Within r²SCAN+rVV10, the band of the antisymmetric Si-H stretch of SiH2 bonded to Ge and Si (one mode per cell) at the reacting site before the step SiH2* → SiH* + H* (bridging neighbouring atoms of two dimers in one row (Si and Ge)) on otherwise uncovered (001) face of silicon in its 2×1 reconstruction (simulation cell of 2.4 nm²) is found to have an avg. bond length (stretching bonds) of 1.490 angstrom and a Cartesian spring constant between the bonded atoms along the internuclear axis of 16.3 eV/Å².

Within rev-vdW-DF2, the band of the antisymmetric Hf-Cl stretch of Cl bonded to Hf (one mode per cell) at the reacting site before the step O-HfCl3* + NH3 → O-HfCl2(NH2)* + HCl (earlier: HfCl4 binds at O-H and loses Cl as HCl) on OH-terminated α-cristobalite SiO2(101) with 4.9 single Si-OH groups per nm² (simulation cell of 1.6 nm²) is found to have an avg. bond length (stretching bonds) of 2.373 angstrom.